First-principles data

Compound; Case; Theory; Remark; C_Q (e²qQ/h) of ¹⁷O [MHz]; EFG asymmetry parameter η
amorphous InGaZnO4 of low density (5.24 g/cm³); "O atom (neighbours Ga at 1.84 Å (which has 4 O), Ga at 1.88 Å (3 O), In at 2.07 Å (5 O); 2.97 Å from the defect) at an O vacancy (charge 0; the missing O was bonded to 1 In, 1 Ga and 1 Zn; nearest metals Ga at 1.5 Å, Zn at 1.7 Å, In at 2.3 Å, Zn at 3.0 Å and Zn at 3.2 Å)"; r²SCAN; "such values missed their lab check; a learned potential made the glass; the structure isn't a minimum in HSE06"; 5.29; 0.34